Simulation summary

Within r²SCAN+rVV10, ThTe2I2 (C2/m) is found to have a CBM effective mass of 0.43 m₀. Within r²SCAN+rVV10, CH2O2·HF (Pnma) is found to have a CBM effective mass of 6.70 m₀.